## titanium disilicide (Cmcm), H_i migration, highest saddle point along the three-dimensional migration path, H with 2 Si in its first coordination shell
r2SCAN meta-GGA results
closest H-Si contact: 1.56 Å
distance from H to the nearest ideal Si lattice site: 1.25 Å
hydrogen hopping distance: 1.91 Å